Simulation summary

| formula | space group | method | atomic volume [Å³/atom] |
|---|---|---|---|
| WTi | #11 | DFT-PBEsol | 15.7 |
| In2AlPSb2 | I-4m2 | DFT (LDA) | 28.8 |